Relaxed structures from a DFT study of interstitial H near the interface of HfO2 on Si(001)

They can include metastable forms and reference structures, such as a clean host or a free molecule. Learned potentials proposed many of the starting structures, and made any amorphous part.

A periodic cell (H9Hf78O180Si208, net moment 1 μB), relaxed in HSE06:
475
Lattice="10.8885 10.8885 0 -10.8885 10.8885 0 -0.3885 -0.5417 31.6355" pbc="T T T"
O 1.344 9.227 0.142
O 1.346 20.249 0.185
O 1.19 4.131 0.307
O 1.269 15.149 0.27
Si -3.25 8.387 0.401
Si 7.641 8.402 0.405
Si 0.183 10.346 0.374
Si 5.374 10.73 0.448
Si 0.172 21.372 0.409
Si -5.498 10.732 0.456
Si 2.403 13.993 0.536
Si 2.411 3.068 0.56
H -0.168 12.738 0.618
Si -0.015 5.178 0.664
Si 2.437 8.156 0.719
Si -5.039 15.858 0.74
Si 5.834 15.853 0.736
Si -0.002 16.106 0.656
Si 2.403 19.121 0.718
Si -3.416 14.08 0.779
Si 7.446 14.069 0.772
Si 1.047 12.301 1.529
Si 1.241 1.313 1.692
Si -1.552 9.453 1.722
Si 9.336 9.489 1.706
Si -1.581 4.028 1.943
Si 3.988 4.096 1.936
Si -4.193 6.794 1.903
Si 6.692 6.81 1.903
Si -6.945 9.518 1.892
Si 3.917 9.522 1.881
Si -4.329 12.235 1.873
Si 6.537 12.23 1.877
Si -1.555 14.936 1.949
Si 3.977 14.984 1.941
Si 1.152 6.718 1.996
Si 1.139 17.657 1.992
Si -2.849 10.877 3.128
Si 8.021 10.873 3.13
Si -0.155 2.602 3.159
Si -5.596 8.132 3.24
Si -0.25 8.132 3.221
Si 5.275 8.139 3.236
Si -8.329 10.911 3.192
Si 2.508 10.913 3.159
Si -0.155 13.535 3.215
Si -0.257 19.06 3.224
Si 2.601 5.422 3.295
Si -2.84 5.471 3.305
Si 5.215 13.549 3.304
Si -5.657 13.551 3.302
Si 2.593 16.338 3.28
Si -2.829 16.382 3.297
Si 1.198 4.005 4.545
Si -4.206 9.519 4.532
Si 1.153 9.526 4.522
Si 6.664 9.521 4.533
Si 1.165 20.423 4.532
Si 3.915 6.81 4.63
Si -7.005 12.211 4.64
Si -1.525 12.2 4.567
Si 3.847 12.208 4.62
Si 9.361 12.194 4.554
Si 1.211 14.929 4.569
Si -4.247 14.966 4.575
Si 6.628 14.954 4.584
Si 3.919 17.701 4.629
Si -1.507 6.796 4.669
Si -1.506 17.708 4.668
Si -0.126 5.392 5.936
Si 2.518 8.173 5.922
Si -5.587 10.847 5.923
Si -0.184 10.851 5.938
Si 5.279 10.851 5.914
Si 10.705 10.856 5.938
Si -2.885 13.586 5.917
Si 8.006 13.579 5.913
Si -0.13 16.304 5.945
Si 2.523 19.062 5.927
Si 2.53 2.693 5.969
Si 5.277 5.421 5.956
Si -2.897 8.17 5.955
Si 7.982 8.178 5.957
Si 2.531 13.589 5.974
Si 5.272 16.308 5.959
Si 1.166 1.332 7.3
Si -1.519 4.049 7.272
Si 3.906 4.06 7.314
Si -4.253 6.797 7.293
Si 1.204 6.774 7.305
Si 6.633 6.799 7.295
Si -6.971 9.503 7.274
Si -1.534 9.505 7.322
Si 3.909 9.503 7.272
Si 9.351 9.51 7.32
Si -4.247 12.224 7.29
Si 1.164 12.222 7.296
Si 6.635 12.221 7.282
Si -1.517 14.945 7.272
Si 3.909 14.947 7.321
Si 1.206 17.673 7.314
Si -2.873 5.428 8.614
Si -5.633 8.136 8.646
Si 5.252 8.138 8.645
Si -8.334 10.864 8.622
Si 2.551 10.865 8.621
Si -2.874 16.319 8.615
Si -0.178 2.701 8.653
Si 2.558 5.423 8.686
Si -0.176 8.128 8.663
Si -2.899 10.866 8.677
Si 7.984 10.868 8.674
Si -5.613 13.577 8.659
Si -0.179 13.592 8.651
Si 5.28 13.576 8.661
Si 2.558 16.311 8.689
Si -0.178 19.024 8.666
Si -1.531 1.353 10.012
Si 1.179 4.047 10.03
Si -4.229 4.083 9.972
Si -6.955 6.779 10.037
Si -1.534 6.756 10.018
Si 3.932 6.779 10.036
Si -9.676 9.504 9.987
Si -4.288 9.494 10.016
Si 1.212 9.502 9.984
Si 6.598 9.494 10.014
Si -7.002 12.212 10.003
Si -1.529 12.242 10.013
Si 3.887 12.211 10.002
Si 1.179 14.935 10.03
Si -4.231 14.973 9.97
Si -1.535 17.647 10.019
Si -0.136 -0.008 11.333
Si -2.874 2.752 11.343
Si -0.135 10.879 11.332
Si -2.875 13.641 11.341
Si 2.54 2.675 11.386
Si -5.585 5.396 11.373
Si -0.168 5.411 11.4
Si 5.302 5.397 11.372
Si -2.944 8.09 11.351
Si 7.942 8.091 11.351
Si -8.33 8.152 11.363
Si 2.559 8.152 11.363
Si -5.664 10.854 11.375
Si 5.224 10.853 11.375
Si 2.54 13.563 11.386
Si -0.169 16.299 11.4
Si -1.537 9.491 12.577
Si 9.351 9.491 12.577
Si -4.31 12.316 12.615
Si 6.578 12.316 12.616
Si 3.934 4.028 12.71
Si 1.24 6.768 12.716
Si 3.934 14.916 12.71
Si 1.24 17.656 12.716
Si 1.189 1.323 12.782
Si -1.526 4.06 12.785
Si -4.264 6.73 12.794
Si 6.623 6.73 12.793
Si -7.009 9.487 12.78
Si 3.879 9.486 12.78
Si 1.19 12.211 12.781
Si -1.527 14.949 12.784
Si -2.906 10.93 13.796
Si 7.983 10.93 13.796
Si -0.202 8.146 13.945
Si -0.202 19.034 13.944
Si 2.642 5.406 14.081
Si -5.672 8.083 14.128
Si 5.217 8.083 14.128
Si -5.622 13.582 14.118
Si 5.266 13.582 14.118
Si 2.641 16.294 14.081
Si -0.131 2.724 14.158
Si -2.894 5.372 14.194
Si -8.351 10.858 14.181
Si 2.537 10.858 14.182
Si -0.132 13.612 14.155
Si -2.895 16.26 14.193
Si -4.217 9.594 15.138
Si 6.672 9.594 15.138
Si -1.651 1.318 15.285
Si -1.651 12.207 15.284
Si -1.425 6.77 15.395
Si -9.775 9.418 15.412
Si 1.114 9.418 15.412
Si -1.426 17.658 15.395
Si 1.303 4.091 15.5
Si -6.931 12.193 15.543
Si 3.958 12.193 15.543
Si 1.302 14.979 15.5
Si -4.3 4.025 15.582
Si -6.969 6.716 15.613
Si 3.92 6.716 15.614
Si -4.3 14.914 15.583
Si -2.783 8.348 16.42
Si 8.105 8.348 16.421
Si -0.57 10.597 16.547
Si 10.319 10.596 16.547
Si 1.982 7.613 16.631
Si 1.981 18.501 16.63
Si 0.328 5.864 16.7
Si -5.344 10.876 16.734
Si 5.545 10.876 16.734
Si 0.327 16.752 16.7
Si -3.215 13.18 16.757
Si 7.673 13.18 16.757
Si 2.906 2.962 16.872
Si 2.905 13.851 16.872
Si 5.136 5.199 17.09
Si 5.136 16.088 17.087
O -1.719 9.489 17.187
O 9.17 9.488 17.188
O -3.911 7.661 17.321
O 6.978 7.66 17.322
O -4.26 12 17.296
O 6.628 12.001 17.296
O 4.025 4.014 17.543
O 4.024 14.904 17.542
H -2.52 2.832 17.949
H -2.519 13.72 17.949
O -0.3 0.412 18.01
H 2.185 8.041 18.032
O -5.893 9.906 17.953
O 4.995 9.906 17.953
O -0.301 11.303 18.01
H 2.185 18.929 18.031
O -0.033 5.414 18.206
O -0.034 16.303 18.206
O 2.339 2.312 18.257
O 2.341 13.203 18.26
O -5.164 5.754 18.511
O 5.724 5.754 18.513
Hf -4.915 7.999 19.027
Hf 5.975 7.998 19.029
Hf -1.664 10.228 19.298
Hf 9.226 10.226 19.299
Hf 0.996 1.395 19.448
O -3.17 8.975 19.405
O 7.719 8.973 19.407
Hf 0.995 12.284 19.447
O -9.214 10.298 19.535
O 1.675 10.298 19.533
O -6.982 7.897 19.571
O 3.908 7.896 19.571
Hf -7.21 10.004 19.704
Hf 3.679 10.003 19.703
O -0.315 2.835 19.777
O -0.315 13.723 19.779
O -2.31 6.143 19.851
O -2.806 11.778 19.885
O 8.082 11.776 19.882
O -6.558 11.954 19.944
O 4.328 11.954 19.944
O -2.309 17.03 19.856
Hf -0.775 4.853 19.955
O -4.917 13.899 20.048
O 5.969 13.899 20.044
Hf -0.774 15.741 19.957
Hf -6.946 14.06 20.22
Hf 3.939 14.061 20.216
O -0.78 8.748 20.301
O -0.78 19.636 20.305
Hf -4.06 4.952 20.446
O 2.486 4.565 20.487
O 2.483 15.454 20.487
Hf -4.057 15.84 20.452
O -2.383 3.771 20.642
O -5.399 9.729 20.616
O 5.49 9.73 20.615
O -2.381 14.66 20.649
O -4.371 7.118 20.727
O 6.518 7.117 20.731
O -0.401 0.378 20.767
O -0.4 11.266 20.767
Hf -4.642 11.782 20.78
Hf 6.245 11.784 20.776
O 4.816 5.059 21.055
Hf 3.339 6.62 21.134
O -8.799 12.869 21.053
O 2.088 12.87 21.053
O 4.814 15.948 21.051
Hf 3.338 17.509 21.134
Hf -2.51 7.845 21.164
Hf -2.51 18.735 21.167
Hf -1.677 2.007 21.369
Hf -1.676 12.894 21.374
O 0.342 5.276 21.535
Hf -10.035 9.58 21.47
Hf 0.854 9.58 21.469
O 0.34 16.166 21.538
O 1.518 7.647 21.572
O -7.946 10.075 21.627
O 2.942 10.076 21.625
O 1.518 18.536 21.575
O -3.272 9.893 21.887
O 7.618 9.891 21.889
O -3.571 12.817 22.191
O 7.319 12.819 22.185
O -6.851 13.776 22.245
O 4.038 13.776 22.242
Hf 1.659 3.813 22.28
O -6.467 7.673 22.32
O 4.421 7.675 22.321
Hf 1.658 14.703 22.28
O -1.749 6.357 22.416
O -1.75 17.248 22.422
O -3.988 4.944 22.491
O -3.988 15.831 22.498
O -0.224 2.821 22.551
O -5.649 11.36 22.644
O 5.243 11.362 22.641
O -0.222 13.709 22.553
Hf -7.697 11.756 22.738
Hf 3.196 11.76 22.733
O -0.701 8.739 22.844
Hf -5.189 9.114 22.753
Hf 5.699 9.115 22.753
O -0.7 19.63 22.849
O 3.038 5.445 22.929
O 3.037 16.332 22.93
Hf 0.159 6.769 22.993
Hf 0.159 17.658 22.997
O -3.471 7.963 23.237
O 7.416 7.965 23.241
Hf -5.873 15.426 23.225
Hf 5.016 15.425 23.222
O -9.807 10.647 23.257
O 1.081 10.643 23.26
O -1.648 11.65 23.392
O 9.234 11.651 23.395
O 2.035 2.26 23.67
Hf -2.268 9.757 23.708
Hf 8.619 9.756 23.713
O 2.037 13.147 23.669
Hf -3.049 6.009 24.015
Hf -3.048 16.9 24.022
Hf 0.21 1.481 24.083
O 0.868 5.048 24.055
Hf -4.115 12.38 24.099
Hf 0.213 12.369 24.086
Hf 6.778 12.382 24.095
O 0.867 15.937 24.057
O 1.636 7.733 24.34
O 1.635 18.622 24.345
O -4.211 10.358 24.424
O 6.675 10.361 24.425
O -4.923 14.133 24.407
O 5.977 14.137 24.397
O -5.15 5.995 24.512
O 5.741 5.994 24.518
O -7.579 10.636 24.489
O 3.316 10.636 24.481
O -0.953 6.649 24.833
O -5.91 8.589 24.755
O 4.98 8.589 24.756
O -0.952 17.541 24.84
Hf 2.616 5.999 24.943
Hf 2.616 16.885 24.944
O 3.669 4.254 25.085
O 3.672 15.141 25.087
O -2.336 4.42 25.218
Hf 1.671 9.587 25.249
O -2.337 15.309 25.221
Hf -9.223 9.584 25.26
O 0.253 2.858 25.54
O 0.253 13.747 25.542
O -5.756 12.222 25.603
O 5.131 12.229 25.597
O -2.022 9.611 25.696
O 8.866 9.613 25.703
Hf -0.368 4.802 25.766
O -3.232 7.041 25.838
O -10.151 11.294 25.788
O 0.743 11.294 25.791
O -2.899 12.404 25.763
O 7.989 12.404 25.765
Hf -0.369 15.692 25.77
O -3.229 17.935 25.843
Hf -6.094 10.271 25.892
Hf 4.799 10.276 25.888
Hf -5.206 7.253 26.101
Hf 5.686 7.257 26.104
Hf -6.495 13.893 26.395
Hf 4.389 13.892 26.403
O 1.418 5.658 26.541
O -7.226 6.832 26.486
O 3.665 6.831 26.486
O 1.416 16.551 26.541
Hf -1.473 7.767 26.558
Hf -1.467 18.662 26.568
O 0.353 8.712 26.716
O 0.354 19.607 26.729
O -7.823 9.492 26.78
O 3.069 9.498 26.772
Hf -3.077 3.289 26.859
O -4.938 4.18 26.904
Hf -3.075 14.174 26.861
O -4.937 15.064 26.908
O -4.656 9.188 27.047
O 6.236 9.193 27.048
O 2.527 2.694 27.344
Hf -2.858 10.751 27.31
Hf 8.029 10.756 27.312
O 2.521 13.588 27.348
Hf 0.498 1.826 27.357
O -1.096 3.389 27.359
Hf 0.497 12.716 27.361
O -1.096 14.278 27.36
O -0.979 5.992 27.508
O -0.985 16.881 27.511
O -1.047 0.494 27.863
O -6.371 11.198 27.947
O 4.518 11.204 27.941
O -1.047 11.38 27.861
O -3.759 12.583 28.03
O 7.128 12.588 28.031
Hf 2.344 6.647 28.111
O -4.77 6.729 28.12
O 6.121 6.729 28.124
Hf 2.337 17.546 28.112
O -1.976 8.898 28.196
O 8.916 8.903 28.212
O -9.439 11.105 28.549
O 1.451 11.101 28.549
O -3.052 4.326 28.741
O 3.69 5.275 28.682
Hf -0.044 9.706 28.652
O -3.051 15.212 28.742
O 3.684 16.174 28.683
Hf -0.056 20.612 28.692
Hf -7.752 9.926 28.791
Hf 3.142 9.926 28.785
O -6.139 13.827 28.776
O 4.749 13.835 28.766
Hf -5.027 4.88 28.89
Hf -5.025 15.767 28.893
Hf -0.78 4.625 29.023
O 1.674 8.447 28.967
O -9.228 8.456 28.986
Hf -0.789 15.516 29.027
O 0.548 2.973 29.086
O 0.542 13.865 29.091
Hf 2.522 3.608 29.164
O 1.219 5.354 29.183
Hf -4.509 8.478 29.177
Hf 6.383 8.482 29.18
O -3.93 10.436 29.179
O 6.955 10.443 29.181
Hf 2.513 14.511 29.164
O 1.209 16.253 29.175
O -6.483 8.47 29.27
O 4.41 8.472 29.27
Hf -5.229 12.044 29.278
Hf 5.655 12.049 29.277
O -3.401 7.371 30.512
O 7.491 7.383 30.515
O -0.646 10.123 30.502
O 10.235 10.237 30.525
O -6.405 10.891 30.68
O 4.474 10.891 30.671
O -5.507 4.839 30.811
O -8.113 13.323 30.761
O 2.789 13.333 30.75
O -5.498 15.727 30.814
O -1.093 5.102 30.922
H -3.599 13.198 30.936
H 7.27 13.184 30.93
O -1.11 16.008 30.921
H 2.73 6.92 31.228
H 2.66 17.894 31.201
O -4.776 9.038 31.622
O 6.104 9.043 31.62

A periodic cell (H9Hf78O180Si208, charge -1), relaxed in HSE06:
475
Lattice="10.8885 10.8885 0 -10.8885 10.8885 0 -0.3885 -0.5417 31.6355" pbc="T T T"
O -9.449 9.453 0.145
O -4.329 9.646 0.06
O 1.411 9.413 0.156
O 1.239 4.202 0.277
O 6.671 9.767 0.286
Si -3.206 8.435 0.431
Si 7.708 8.499 0.437
Si 0.216 10.506 0.395
O 1.195 15.07 0.389
Si 0.196 21.387 0.384
Si 2.416 3.087 0.541
Si 0.018 5.241 0.626
Si -5.378 10.83 0.576
Si 2.413 13.999 0.627
Si 2.526 8.346 0.701
Si 5.687 11.014 0.68
Si -4.998 15.876 0.713
Si -0.022 16.118 0.675
Si 2.466 19.188 0.699
Si -4.961 4.94 0.767
Si -3.367 14.106 0.796
Si 7.61 14.115 0.874
Si 1.243 1.353 1.684
Si -1.49 9.509 1.719
Si 1.251 12.233 1.715
Si 9.43 9.502 1.759
Si 4.026 4.112 1.903
Si -4.154 6.822 1.91
Si 1.232 6.821 1.911
Si 6.738 6.843 1.868
Si -6.892 9.572 1.908
Si 4.046 9.684 1.86
Si -1.484 4.14 2.028
Si -4.228 12.295 1.986
Si -1.551 14.977 1.997
Si 4.05 14.997 1.967
Si 1.193 17.695 1.952
Si 6.767 12.379 2.169
Si -0.092 2.66 3.196
Si 2.644 5.482 3.24
Si -5.558 8.163 3.249
Si -0.177 8.184 3.206
Si 5.333 8.206 3.201
Si -2.772 10.895 3.183
Si -8.307 10.951 3.188
Si 2.602 10.96 3.206
Si -0.124 13.533 3.186
Si -0.178 19.07 3.249
Si 8.181 10.89 3.257
Si -5.627 13.604 3.328
Si -2.825 16.425 3.321
Si 2.644 16.372 3.264
Si -2.787 5.555 3.354
Si 5.281 13.641 3.424
Si 1.27 4.066 4.543
Si -4.168 9.544 4.55
Si 1.217 9.563 4.533
Si 1.248 14.948 4.538
Si -1.414 1.355 4.637
Si -6.932 6.844 4.638
Si 3.967 6.86 4.593
Si 6.731 9.539 4.556
Si -9.67 9.566 4.556
Si -6.98 12.247 4.645
Si -1.465 12.23 4.599
Si -4.228 15.011 4.607
Si -4.198 4.157 4.659
Si -1.441 6.873 4.687
Si 3.913 12.25 4.678
Si -1.466 17.732 4.677
Si -2.831 2.728 5.947
Si -0.08 5.431 5.938
Si -8.322 8.2 5.944
Si 2.567 8.193 5.921
Si -5.56 10.875 5.925
Si 5.338 10.869 5.936
Si -2.853 13.612 5.925
Si -0.093 16.312 5.936
Si -0.101 -0.004 5.994
Si 2.575 2.739 5.98
Si -5.579 5.483 6.006
Si 5.299 5.473 5.964
Si -2.851 8.216 5.98
Si 8.031 8.198 5.98
Si -0.126 10.879 5.958
Si 2.561 13.629 5.986
Si 1.233 1.372 7.333
Si -1.468 4.087 7.29
Si 3.944 4.098 7.325
Si -4.208 6.847 7.326
Si 1.247 6.803 7.311
Si 6.669 6.825 7.309
Si -6.932 9.53 7.29
Si -1.493 9.545 7.34
Si 3.952 9.52 7.28
Si 9.395 9.538 7.338
Si -4.218 12.248 7.295
Si 6.68 12.247 7.302
Si 1.208 12.252 7.314
Si -1.483 14.965 7.277
Si 3.94 14.983 7.335
Si 1.236 17.689 7.312
Si -2.839 5.452 8.63
Si -8.289 10.886 8.645
Si 2.588 10.881 8.627
Si -2.847 16.332 8.62
Si -0.14 2.727 8.67
Si 2.585 5.443 8.699
Si -0.145 8.148 8.669
Si -5.6 8.17 8.671
Si 5.284 8.156 8.659
Si -2.874 10.892 8.688
Si 8.019 10.887 8.691
Si -5.584 13.601 8.663
Si -0.153 13.608 8.661
Si 5.306 13.595 8.667
Si 2.581 16.334 8.7
Si -0.148 19.036 8.672
Si -1.499 1.373 10.022
Si -4.203 4.101 9.978
Si 1.208 4.069 10.048
Si -6.93 6.799 10.045
Si -1.503 6.777 10.031
Si 3.96 6.794 10.044
Si -9.649 9.519 9.99
Si -4.259 9.521 10.036
Si 1.239 9.519 9.988
Si 6.625 9.513 10.026
Si -6.965 12.236 10.019
Si 3.915 12.227 10.008
Si -1.506 12.261 10.022
Si -4.204 14.986 9.976
Si 1.203 14.951 10.036
Si -1.513 17.661 10.021
Si -0.117 -0.002 11.338
Si -2.853 2.763 11.348
Si -0.117 10.888 11.334
Si -2.861 13.648 11.347
Si 2.56 2.685 11.399
Si -5.569 5.404 11.378
Si -0.15 5.423 11.415
Si 5.321 5.4 11.377
Si -2.925 8.1 11.361
Si 7.959 8.096 11.356
Si -8.314 8.161 11.368
Si 2.576 8.159 11.364
Si -5.641 10.872 11.39
Si 5.243 10.866 11.382
Si 2.559 13.572 11.389
Si -0.158 16.306 11.398
Si -1.52 9.501 12.58
Si 9.363 9.497 12.579
Si -4.291 12.326 12.631
Si 6.594 12.329 12.619
Si 3.955 4.032 12.72
Si 1.26 6.775 12.726
Si 3.95 14.921 12.716
Si 1.249 17.656 12.711
Si 1.204 1.327 12.787
Si -1.515 4.07 12.796
Si -4.25 6.734 12.799
Si 6.636 6.731 12.797
Si -6.995 9.498 12.778
Si 3.892 9.492 12.777
Si 1.204 12.219 12.781
Si -1.518 14.954 12.78
Si -2.899 10.926 13.804
Si 7.981 10.927 13.795
Si -0.19 8.151 13.944
Si -0.202 19.023 13.937
Si 2.654 5.4 14.09
Si -5.671 8.084 14.12
Si 5.214 8.075 14.123
Si -5.615 13.577 14.132
Si -0.132 13.615 14.148
Si 5.287 13.591 14.127
Si 2.634 16.287 14.079
Si -0.13 2.717 14.159
Si -2.894 5.368 14.208
Si -8.345 10.852 14.182
Si 2.551 10.861 14.174
Si -2.893 16.248 14.193
Si -4.215 9.582 15.137
Si 6.659 9.588 15.13
Si -1.667 1.323 15.282
Si -1.647 12.211 15.28
Si -1.416 6.77 15.388
Si -9.773 9.402 15.398
Si 1.126 9.424 15.404
Si -1.429 17.644 15.387
Si 1.31 4.075 15.5
Si -6.924 12.176 15.549
Si 3.971 12.191 15.529
Si 1.29 14.967 15.499
Si -4.303 4.035 15.619
Si -6.98 6.719 15.591
Si 3.924 6.713 15.623
Si -4.293 14.902 15.597
Si -2.774 8.342 16.416
Si 8.072 8.313 16.397
Si -0.551 10.612 16.534
Si 10.304 10.573 16.497
Si 1.974 7.609 16.617
Si 1.973 18.488 16.626
Si 0.331 5.85 16.684
Si -5.346 10.846 16.742
Si 5.532 10.856 16.736
Si 0.315 16.737 16.704
Si -3.216 13.158 16.767
Si 7.661 13.168 16.779
Si 2.905 2.936 16.879
Si 2.895 13.827 16.853
Si 5.131 5.18 17.092
O 9.158 9.451 17.146
Si 5.09 16.108 17.088
O -1.709 9.499 17.163
O 6.946 7.636 17.313
O -3.883 7.663 17.338
O -4.255 11.969 17.299
O 6.629 11.969 17.288
O 4.018 3.999 17.544
O 3.961 14.936 17.479
O -0.305 0.364 17.969
H -2.505 2.791 17.965
H 2.146 8.045 18.018
O -5.906 9.867 17.954
O 4.969 9.88 17.952
O -0.297 11.322 17.996
H -2.523 13.692 17.963
H 2.191 18.919 18.024
O -0.029 5.378 18.185
O 2.362 13.101 18.212
O -0.079 16.286 18.207
O -8.528 13.152 18.268
O 5.715 5.727 18.533
O -5.27 5.851 18.499
Hf 5.937 7.898 19.038
Hf -4.938 7.96 19.031
Hf 9.247 10.123 19.233
Hf -1.669 10.219 19.247
Hf 0.969 1.323 19.413
O 7.693 8.912 19.398
O -3.196 8.982 19.418
O 3.823 7.782 19.52
O -9.241 10.221 19.496
O 1.652 10.261 19.475
Hf 1.024 12.269 19.457
O -7.019 7.83 19.6
O -0.361 2.755 19.735
Hf -7.244 9.922 19.691
Hf 3.618 9.922 19.668
O 5.949 14.184 19.676
O -2.319 6.126 19.805
O 8.083 11.653 19.838
O -0.282 13.713 19.794
O -2.409 16.976 19.818
Hf -0.828 4.79 19.903
O -2.818 11.744 19.881
Hf -0.829 15.693 19.941
O -6.561 11.862 19.958
O -4.946 13.844 20.009
O 4.506 11.81 20.07
O -0.787 8.722 20.196
Hf -6.968 13.95 20.196
O -0.768 19.516 20.219
Hf 4.105 13.994 20.296
O 2.414 4.443 20.411
Hf -4.123 15.744 20.449
Hf -4.077 4.947 20.477
O 2.559 15.321 20.511
O -2.416 3.727 20.647
O 5.405 9.434 20.554
O -5.454 9.634 20.632
O -2.416 14.597 20.63
O -0.422 0.284 20.71
O -4.38 7.094 20.745
O -0.407 11.233 20.746
Hf 6.353 11.28 20.845
Hf -4.647 11.634 20.803
O 6.472 7.123 20.859
O 4.741 4.968 21.004
Hf 3.136 6.428 20.992
O -8.849 12.762 21.032
O 2.202 12.795 21.036
Hf -2.495 7.832 21.128
Hf -2.456 18.623 21.143
O 4.83 15.894 21.194
Hf 3.342 17.416 21.17
Hf -1.733 1.934 21.299
Hf -10.061 9.484 21.43
Hf 0.795 9.509 21.429
Hf -1.727 12.832 21.377
O 0.292 5.191 21.475
O 1.412 7.56 21.495
O 0.352 16.103 21.475
O -8.004 10.007 21.609
O 2.881 10.042 21.589
O 1.499 18.447 21.597
O 7.553 9.751 21.835
O -3.374 9.931 21.903
O 7.205 12.684 22.071
Hf 1.571 3.688 22.24
O -3.628 12.761 22.177
O -6.912 13.683 22.223
Hf 1.603 14.604 22.223
O 4.197 7.407 22.274
O 4.383 13.546 22.29
O -1.846 6.26 22.355
O -6.527 7.617 22.354
O -1.779 17.097 22.381
O -0.302 2.723 22.512
O -0.242 13.632 22.519
O -4.059 15.744 22.47
O -4.004 4.796 22.555
Hf 5.626 8.643 22.563
O -0.884 8.615 22.68
O 5.35 10.89 22.691
O -5.703 11.286 22.658
Hf -7.745 11.673 22.729
Hf 3.365 11.684 22.723
O -0.799 19.499 22.744
Hf -5.246 9.048 22.791
O 2.909 5.288 22.854
Hf 0.057 6.669 22.945
O 3.03 16.153 22.957
Hf 0.139 17.543 22.998
O -3.513 7.952 23.225
O -9.915 10.497 23.248
O 9.176 11.524 23.233
Hf -5.958 15.353 23.195
O 7.446 7.872 23.272
O 0.836 10.402 23.279
Hf 5.025 15.288 23.349
O -1.703 11.624 23.37
O 1.936 2.142 23.632
O 2.042 13 23.559
Hf -2.317 9.724 23.691
Hf 8.587 9.651 23.66
O 0.745 4.943 23.991
Hf -3.127 6.005 23.979
Hf 0.213 12.246 24.026
Hf 6.74 12.374 24.02
O 0.813 15.811 24.018
Hf -3.112 16.777 24.012
Hf 0.105 1.374 24.055
Hf -4.189 12.329 24.091
O 1.527 7.599 24.254
O 3.137 10.401 24.297
O 5.661 5.958 24.443
O -4.968 14.088 24.362
O 1.572 18.459 24.362
O -5.235 5.963 24.495
O -4.278 10.301 24.455
O -7.656 10.531 24.461
O 5.073 8.539 24.563
O 6.249 14.152 24.675
O -1.034 6.639 24.788
O -5.959 8.508 24.781
O 6.816 10.531 24.847
O -1.034 17.415 24.801
Hf 2.521 5.879 24.864
O 4.766 12.229 24.892
O 3.591 4.151 25.031
Hf 2.594 16.657 24.97
O -2.379 4.458 25.131
O 3.699 14.94 25.113
Hf 1.533 9.445 25.167
Hf -9.321 9.464 25.209
O -2.414 15.196 25.172
O 0.179 2.777 25.487
O 8.214 12.509 25.548
O 0.186 13.638 25.475
O 8.937 9.455 25.59
Hf 4.728 10.291 25.561
O -5.857 12.178 25.588
Hf -0.465 4.707 25.722
O -2.068 9.544 25.668
O -10.231 11.197 25.741
O 0.682 11.199 25.743
Hf -0.446 15.557 25.732
O -2.994 12.341 25.755
O -3.333 6.965 25.864
Hf -6.159 10.205 25.878
O -3.328 17.774 25.871
Hf 5.59 7.237 26.067
Hf -5.302 7.159 26.16
O 1.31 5.563 26.442
O 3.586 6.703 26.399
Hf -6.616 13.825 26.419
O -7.328 6.704 26.505
Hf -1.56 7.692 26.548
O 3.067 9.276 26.511
Hf 4.41 13.567 26.478
O 1.345 16.347 26.524
Hf -1.532 18.514 26.537
Hf -3.314 3.333 26.615
O 0.298 8.577 26.735
O -7.906 9.365 26.716
O 0.263 19.498 26.712
Hf 7.814 10.828 26.828
O 6.172 9.139 26.882
Hf -3.192 14.139 26.855
O -5.056 15.058 26.863
O 5.709 15.138 26.91
O -4.771 9.113 27.064
Hf 0.301 1.746 27.3
O 2.39 2.642 27.315
O -1.272 3.308 27.259
Hf -2.942 10.718 27.284
O 4.266 11.343 27.324
Hf 0.431 12.637 27.305
O 6.46 12.565 27.26
O 2.43 13.509 27.309
O -1.192 14.18 27.319
O -1.086 5.905 27.468
O -1.025 16.755 27.471
O 9.654 11.272 27.702
O -1.136 11.299 27.845
O -6.531 11.147 27.938
Hf 2.157 6.54 28.012
O -3.843 12.563 28.011
Hf 2.179 17.404 28.098
O -4.919 6.711 28.21
O 5.898 6.824 28.167
O 8.753 8.687 28.178
O -2.038 8.842 28.184
Hf 3.04 9.925 28.423
O 1.323 11.008 28.37
O -9.622 11.019 28.489
O -3.194 4.202 28.634
Hf -0.281 20.568 28.621
O 3.536 5.245 28.674
Hf -0.144 9.648 28.661
Hf -7.958 9.816 28.659
O -6.253 13.809 28.705
O -3.17 15.223 28.683
O 7.052 10.651 28.8
O 4.616 13.726 28.772
Hf -5.161 15.792 28.839
O 3.555 16.126 28.793
Hf -5.17 4.797 28.886
O 1.747 8.37 28.904
O 1.536 19.22 28.919
O 0.371 2.881 29.034
Hf -0.996 4.504 28.96
Hf 6.619 8.633 28.969
Hf -0.862 15.396 29.016
Hf 2.35 3.549 29.124
O 1.051 5.265 29.086
O -4.007 10.421 29.12
Hf 5.324 11.77 29.088
O 0.452 13.744 29.068
Hf -4.6 8.476 29.226
Hf -5.354 12.008 29.24
Hf 2.448 14.388 29.153
O 1.085 16.129 29.177
O 4.773 9.377 29.276
O -6.548 8.648 29.431
H 3.466 11.431 29.515
O -3.408 7.423 30.533
O 7.476 7.584 30.51
O -0.644 10.204 30.505
O 10.166 10.154 30.503
O -8.201 13.271 30.704
O -5.474 4.77 30.838
O 2.71 13.359 30.812
O -5.502 15.708 30.776
O -1.145 5.029 30.883
O -6.194 11.139 30.885
O -1.142 15.924 30.914
H -3.496 13.185 30.985
O 5.201 11.482 31.067
H 7.568 13.171 31.111
H 2.788 7.12 31.182
H 2.72 17.951 31.189
